Simulation summary

formula; case; method; remark; result
the reaction CH2CCHC(CH2)O* → CH2C(O)CHCCH* + H* on Al/Ru-terminated RuAl(110); -; optB88-vdW//rev-vdW-DF2; the same calculation in rev-vdW-DF2 missed its lab check; activation barrier relative to the adsorbed reactant 0.27 eV
reaction MoH2Cp2* → MoH2(cyclo[CCHCHCHCH])(Cp)* + H* on Mo(110); -; RPBE//rev-vdW-DF2; "an adsorbate's ring lies on the surface, and has nearly left its metal; it probably has a faster way to split"; activation barrier relative to the adsorbed reactant 1.01 eV
the reaction CH3CH2OH* → CH3CHOH* + H* on Ir(111) precovered with 1.9 hfac per nm²; 1.61 nm² cell, hfac: hexafluoroacetylacetonate; rev-vdW-DF2; "this method missed its lab check on clean surfaces' barriers; the barrier may be too high, as the path starts above the reactants' lowest state"; "activation barrier relative to the adsorbed reactant 1.03 eV; reverse activation barrier from the separately adsorbed products 0.95 eV"
reaction Ni(CO)4* → Ni(CO)3* + CO* on Ni-terminated δ-Ni2Si(100) (axes b < a < c) precovered with 5.7 CH3 per nm²; 1.05 nm² cell; RPBE//rev-vdW-DF2; "the layer rearranges into a higher form than its reference, and a lower one may exist; it may split as it lands; the saddle is mainly another motion than the bond's breaking; the reactant is unbound in this method, so this means little"; activation barrier relative to the adsorbed reactant 0.45 eV
reaction HCl* → Cl* + H* on Si-terminated IrSi(011) (axes b < a < c) precovered with 5.1 OH per nm²; 1.57 nm² cell; optB88-vdW//rev-vdW-DF2; the same calculation in rev-vdW-DF2 missed its lab check on clean surfaces' barriers; "activation barrier relative to the adsorbed reactant 0.15 eV; reverse activation barrier from the separately adsorbed products 0.78 eV; E_TS(covered) − E_TS(clean), both relative to the gas phase -0.08 eV"
RhCl(PF3)2(ads) → Rh(PF3)2(ads) + Cl(ads) on the Rh(100) surface; -; r²SCAN+rVV10//rev-vdW-DF2; "the same calculation in rev-vdW-DF2 missed its lab check; a bond is so stretched that an adsorbate may be little more than its pieces; it probably has a faster way to split"; activation barrier relative to the adsorbed reactant 0.23 eV
the reaction Ru(chd)(CO)3* → Ru(cyclo[CH2CHCHCHCHCH])(CO)3* + H* on Ru(10-15) precovered with 5.9 CO per nm²; 1.69 nm² cell, chd: 1,3-cyclohexadiene; optB88-vdW//rev-vdW-DF2; "the same calculation in rev-vdW-DF2 missed its lab check on clean surfaces' barriers; the barrier may be far too high, as the path may not begin at the reactant's lowest pose"; activation barrier relative to the adsorbed reactant 1.67 eV
elementary step cyclo[C(CH2CH3)(SiH3)CHCHCHCH]* → (EtCp)* + SiH3* on Ni/Si-terminated (010) NiSi in the b < a < c axis convention; -; rev-vdW-DF2; this method missed its lab check; "activation barrier relative to the adsorbed reactant 1.33 eV; E_TS relative to the gas-phase reactant -1.39 eV"
HCO* → CO* + H*, Al/Cu-terminated θ-CuAl2(101); -; RPBE//rev-vdW-DF2; the surface itself rearranges; activation barrier relative to the adsorbed reactant 0.62 eV
Al(CH3CH(CH2)CH3)* → Al* + CH3CH(CH2)CH3* on Al-terminated NiAl(100); -; rev-vdW-DF2; "this method missed its lab check; the barrier may be too low, as DFT didn't follow the whole path"; activation barrier relative to the adsorbed reactant 0.68 eV
reaction ScCp2Cl* → ScCp2* + Cl* on Al/Sc-terminated Al3Sc(111) precovered with 6.9 CH3 per nm²; 2.03 nm² cell; optB88-vdW//rev-vdW-DF2; the same calculation in rev-vdW-DF2 missed its lab check on clean surfaces' barriers; "activation barrier relative to the adsorbed reactant 1.09 eV; E_TS relative to the gas-phase reactant 0.09 eV"
the reaction Co(iPr-amd)2* → Co(CH3CH(CH2)NC(CH3)NCH(CH3)CH3)(iPr-amd)* + H* on Co/Si-terminated CoSi(100) precovered with 10.2 H per nm²; 1.56 nm² cell, iPr-amd: N,N'-diisopropylacetamidinate; r²SCAN+rVV10//rev-vdW-DF2; "the same calculation in rev-vdW-DF2 missed its lab check on clean surfaces' barriers; the energy of spin polarization is rev-vdW-DF2's; close to its periodic image, so may depend on the cell's size; the slab's lower magnetic state isn't used; may be bound too weakly, as this method favours another spin"; activation barrier relative to the adsorbed reactant 0.71 eV
elementary step RuCl4(ads) → RuCl3(ads) + Cl(ads) on CsCl-structured RuSi(110) terminated by both Ru and Si, at Ru precoverage of 16.5 nm⁻²; 0.97 nm² cell; RPBE//rev-vdW-DF2; "the program warned about an electronic state; an adsorbed state may be short-lived; it may split as it lands"; activation barrier relative to the adsorbed reactant 0.05 eV
reaction Si3H8* → SiH3SiH2SiH2* + H* on Si-terminated tetragonal MoSi2(112) precovered with 3.6 (Cp) per nm²; 1.65 nm² cell; r²SCAN+rVV10//rev-vdW-DF2; "the same calculation in rev-vdW-DF2 missed its lab check on clean surfaces' barriers; the layer rearranges into a higher form than its reference, and a lower one may exist; the search may have missed a lower arrangement of the layer"; "activation barrier relative to the adsorbed reactant 1.10 eV; reverse activation barrier from the separately adsorbed products 1.22 eV; E_TS relative to the gas-phase reactant 0.67 eV"
the reaction NiCp(NO)* → Ni(NO)* + (Cp)* on Si-terminated NiSi2(111) precovered with 2.6 N(CH3)2 per nm²; 1.15 nm² cell; optB88-vdW//rev-vdW-DF2; the same calculation in rev-vdW-DF2 missed its lab check on clean surfaces' barriers; "activation barrier relative to the adsorbed reactant 0.42 eV; E_TS relative to the gas-phase reactant -1.06 eV; E_TS(covered) − E_TS(clean), both relative to the gas phase 0.37 eV"
reaction Zr(MeCp)(CH3)* → Zr(MeCp)* + CH3* on Al-terminated D023-ZrAl3(110); -; RPBE//rev-vdW-DF2; -; activation barrier relative to the adsorbed reactant 0.39 eV